Simulation summary

Task: estimate the DFT (r2SCAN) result for La2Re4AlSi3C2 (space group P4mm).
Answer: mass density 10.05 g/cm3, energy relative to competing phases 106 meV atom⁻¹, E_coh 6.30 eV per atom and total density of states (TDOS) at E_F 0.64 per eV per atom

Q: What does r²SCAN+rVV10 give for U2O3Cl4 (space group C2/m)?
A: The mean atomic volume is 19.2 Å^3/atom.

Task: estimate the PBEsol+U+V result for cubic perovskite TlMnCl3 (space group Pm-3m) (element: Mn).
Answer: mean linear-response U 5.98 eV, average metal–ligand intersite Hubbard V from linear response 0.41 eV and d character of the VBM (PBEsol+U+V) 11 %

Q: What does PBEsol+DMFT at 600 K, paramagnetic give for FeTa2O6 (space group P42/mnm)?
A: The largest equal-time local moment along one axis in DMFT is 3.87 μB, the maximum persistent local moment μ_loc (one Cartesian component, paramagnetic DMFT) is 3.8 μB and the E_g (DMFT, paramagnetic) is 1.8 eV.

Q: What does r²SCAN+rVV10 give for KZnBi2 (space group I4/mmm)?
A: The rigidity modulus is 13 GPa and the E-modulus is 34 GPa.

Q: What does r²SCAN+rVV10 give for TlPbF3 (space group R3c)?
A: The magnetic moment per atom is 0.00 μB per atom.

Q: What does DFT (r2SCAN) give for OsBe (space group Pm-3m)?
A: The formation energy from the elements is -0.01 eV per atom.

Q: What does DFT (r2SCAN) give for CaBeF4 (space group I41/amd)?
A: The mass density is 2.89 g/cm3, the energy relative to competing phases is -32 meV atom⁻¹ and the E_coh is 5.47 eV per atom.